| compound | symmetry | functional | remark | result |
|---|---|---|---|---|
| RhWNb₄ | P2/m | r2SCAN | - | elastic constant (C44) 49.0 GPa; elastic constant (C55) 82.8 GPa; elastic constant (C66) 48.0 GPa; elastic constant (C15) -23.9 GPa; elastic constant (C25) 15.9 GPa; elastic constant (C35) 14.8 GPa |
| CrLaF₇ | P2₁/c | r²SCAN+U | - | elastic constant (C44) 47.8 GPa; elastic constant (C55) 32.7 GPa; elastic constant (C66) 28.0 GPa; elastic constant (C15) 16.7 GPa; elastic constant (C25) -11.6 GPa; elastic constant (C35) 4.5 GPa |
| Fe₈Mn₃ZnO₁₆ | R3m | r²SCAN+U | - | elastic constant (C11) 277 GPa; elastic constant (C12) 131 GPa; elastic constant (C13) 117 GPa; elastic constant (C33) 291 GPa; elastic constant (C44) 59.2 GPa; elastic constant (C14) -19.4 GPa |
| Cu₄Ni₃Ca₂ | Fmmm | r2SCAN | elastically unstable | elastic constant (C44) 47.6 GPa; elastic constant (C55) -84.0 GPa; elastic constant (C66) 49.5 GPa |
| AuCoTa₂ | P4mm | r2SCAN | - | elastic constant (C11) 274 GPa; elastic constant (C12) 183 GPa; elastic constant (C13) 196 GPa; elastic constant (C33) 253 GPa; elastic constant (C44) 116 GPa; elastic constant (C66) 128 GPa |
| C4H5N3S | P-1 | r²SCAN+rVV10 | - | elastic constant (C11) 26.6 GPa; elastic constant (C12) 18.5 GPa; elastic constant (C13) 7.2 GPa; elastic constant (C22) 35.8 GPa; elastic constant (C23) -0.5 GPa; elastic constant (C33) 22.1 GPa |
| Pd₂RhCoAs₂ | P-4m2 | r2SCAN | - | elastic constant (C11) 227 GPa; elastic constant (C12) 134 GPa; elastic constant (C13) 129 GPa; elastic constant (C33) 310 GPa; elastic constant (C44) 30.5 GPa; elastic constant (C66) 64.7 GPa |
| RbTa(PO4)2 | C2/m | r2SCAN | - | elastic constant (C44) 13.7 GPa; elastic constant (C55) 15.7 GPa; elastic constant (C66) 25.1 GPa; elastic constant (C15) -8.4 GPa; elastic constant (C25) -3.6 GPa; elastic constant (C35) -4.1 GPa |